Simulation summary

Formula & Case & Theory & Remark & Number of itinerant carriers in the host bands per dopant \\
\hline
4H-SiC (P63mc) with Tl on 2.78% of the Si sites (1.3×10²¹ cm⁻³) & periodic array of neutral dopants, site beside 4 C (hexagonal), at the undoped r2SCAN lattice, site symmetry 3m, no spin-orbit coupling & HSE06 on r²SCAN geometries & not checked against measurements; another form is close in energy, and other methods may prefer it; one dopant per cell can't show mixed charge states & 0.00 \\